Formula, System, Method, Remark, Result
"breaking of the gallium–oxygen bond by H3PO4 in water in the Ga(OH)2(H2O)–OSn(OH)3 cluster model of indium, gallium, zinc or tin oxide (for example IGZO or ITO)", "3 additional explicit H₂O, etchant at 1 mol L⁻¹, path starting with binding of the new group at the metal center", ωB97M-V/C-PCM//B3LYP-D4, "this method missed its lab check; includes the metal's uptake of water; the metal may hold too few waters; forms with a further bridge, which can be much lower, were left out", "Gibbs energy of the reactant complex relative to the separated reactants (25 °C) -62.0 kJ/mol; Gibbs energy of the first transition state relative to the separated reactants (Ga-O forms and H transfer, 25 °C) -67.3 kJ/mol; Gibbs energy of the intermediate relative to the separated reactants (with the bond whole and a new group other than water on the metal, 25 °C) -87.6 kJ/mol; Gibbs energy of the product complex relative to the separated reactants (25 °C) -59.0 kJ/mol"
MoOBr2 adsorbed on the Mo (321) facet, -, r²SCAN+rVV10//rev-vdW-DF2, "the same calculation in rev-vdW-DF2 missed its lab check; a pose with a barely broken bond is lower; some starts fell apart, so it may be short-lived", "adsorption energy (negative if bound) -6.77 eV; formation energy (against Mo(s), HBr(g), H2O(g) and H2(g)) -5.98 eV"